DFT results

1. ScHoS3 (Pnma, #62), temp. 600 K: DFT-r2SCAN median heat-carrier MFP 3.4 nm, median phonon group velocity (heat-carrying modes) 2.0 km/s, median heat-carrier lifetime 2.2 ps